DFT results

Crystal	Symmetry	Functional	Result
C24H24FeN6O2S2	P-1	r²SCAN+rVV10	C 2p PDOS per atom integrated over occupied states 2.5; mean energy of the filled carbon 2p states measured from the valence band edge -6.62 eV; O 2p PDOS per atom integrated over occupied states 4.6; mean energy of the filled oxygen 2p states measured from the valence band edge -6.17 eV; S 3p PDOS per atom integrated over occupied states 4.3; mean energy of the filled sulfur 3p states measured from the valence band edge -3.57 eV
YPd$_6$In	P4/mmm	r²SCAN	heat of formation -0.7 eV atom⁻¹